Calculated properties

Q: What does WC give for TiHg (P4/nmm)?
A: The net magnetic moment μ is 0.15 μB per atom.